Simulation summary

[PBEsol (partly with r2SCAN force constants) + T-matrix and Boltzmann transport] 4H-SiC, Mo-for-C substitution, 4H polytype, C(h) site, neutral, Mo relaxed off-site into an interstitial-vacancy-like configuration, defect concentration 1×10²⁰ cm⁻³ (remark: the same calculation in r2SCAN missed its lab check; from a small supercell, whose images affect the defect strongly): mean phonon-defect scattering rate τ⁻¹ at a frequency of 2 THz = 1.4 ns⁻¹, mean phonon-defect scattering rate τ⁻¹ at a frequency of 3 THz = 11 ns⁻¹, mean phonon-defect scattering rate τ⁻¹ at a frequency of 4 THz = 81 ns⁻¹, mean phonon-defect scattering rate τ⁻¹ at a frequency of 6 THz = 260 ns⁻¹, mean phonon-defect scattering rate τ⁻¹ at a frequency of 8 THz = 200 ns⁻¹, mean phonon-defect scattering rate τ⁻¹ at a frequency of 12 THz = 180 ns⁻¹